GaAlInN3 [No. 8] was studied in PBEsol (remark: doubtful: it includes the strain energy of another functional's geometry), where its energy relative to the composition-weighted average of InAl2N3 and InGa2N3 in their Cm forms equals 0.555 meV/atom.